Calculated properties

* Zn_Si defect in the topmost plane of the Si-terminated (10-12) surface of NbSi2: rev-vdW-DF2 (remark: this method missed its lab check on pure metals) substitution energy (Zn taken from solid Zn, Si returned to solid Si) 1.04 eV, segregation energy (from the like site 4.1 Å deep, negative if this site is favored) -0.09 eV
* Al/Rh-terminated RhAl(110) with one Al atom 4.3 Å below the surface replaced by C, C moves off-site on relaxation: BEEF-vdW on rescaled rev-vdW-DF2 geometries (remark: the same calculation in rev-vdW-DF2 missed its lab check on pure metals) substitution energy (C taken from gaseous CH4 minus 2 H2, Al returned to solid Al) 6.46 eV
* amorphous TiSi with one Ti atom replaced by Rh, site-averaged: RPBE on r2SCAN geometries (remark: not checked against measurements; a learned potential made the glass) substitution energy (against bulk Rh and bulk Ti) -0.16 eV
* Si-terminated tetragonal WSi2(112) surface with one Si atom at 0.5 Å depth replaced by Al: rev-vdW-DF2 (remark: this method missed its lab check on pure metals) substitution energy (Al taken from solid Al, Si returned to solid Si) -0.04 eV, segregation energy (from the like site 4.4 Å deep, negative if this site is favored) -0.22 eV
* Al_Si in CoSi2(110) (Co/Si-terminated, site depth 3.8 Å): BEEF-vdW on rescaled rev-vdW-DF2 geometries (remark: the same calculation in rev-vdW-DF2 missed its lab check on pure metals) substitution energy (Al taken from solid Al, Si returned to solid Si) 0.03 eV
* Sn on W's site in amorphous W4N, mean over sites: PBEsol on r2SCAN geometries (remark: not checked against measurements; a learned potential made the glass) substitution energy (against bulk Sn and bulk W) 0.98 eV
* B in place of one Ti atom 4.2 Å below the TiN(100) surface, B relaxes off the site: BEEF-vdW on rescaled rev-vdW-DF2 geometries (remark: the same calculation in rev-vdW-DF2 missed its lab check on pure metals; run without spin, though it may be magnetic) substitution energy (B taken from gaseous BH3 minus 3/2 H2, Ti returned to solid Ti) 2.98 eV
* O in place of one Si atom 5.6 Å below the Si-terminated ZrSi2(021) surface, axes c < a < b: r2SCAN+rVV10 on rescaled rev-vdW-DF2 geometries (remark: the same calculation in rev-vdW-DF2 missed its lab check on pure metals) substitution energy (O taken from gaseous H2O minus H2, Si returned to solid Si) 1.22 eV
* W in place of one Al atom 4.1 Å below the Al/Co-terminated CoAl(110) surface: RPBE on rescaled rev-vdW-DF2 geometries (remark: the same calculation in rev-vdW-DF2 missed its lab check on pure metals) substitution energy (W taken from solid W, Al returned to solid Al) 1.47 eV
* substitutional As at the Cu site 3.5 Å below the Al-terminated θ-CuAl2(001) surface: BEEF-vdW on rescaled rev-vdW-DF2 geometries (remark: the same calculation in rev-vdW-DF2 missed its lab check on pure metals) substitution energy (As taken from gaseous AsH3 minus 3/2 H2, Cu returned to solid Cu) 0.71 eV
* Mo-doped Rh(110) (one substitutional dopant, site 5.2 Å below the surface): r2SCAN+rVV10 on rescaled rev-vdW-DF2 geometries (remark: the same calculation in rev-vdW-DF2 missed its lab check on pure metals) substitution energy (Mo taken from solid Mo, Rh returned to solid Rh) -1.03 eV
* single Pt-for-Mo substitution 2.4 Å under the terminating Si plane of Mo3Si(110): BEEF-vdW on rescaled rev-vdW-DF2 geometries (remark: the same calculation in rev-vdW-DF2 missed its lab check on pure metals) substitution energy (Pt taken from solid Pt, Mo returned to solid Mo) 0.72 eV, segregation energy (from the like site 4.1 Å deep, negative if this site is favored) -0.41 eV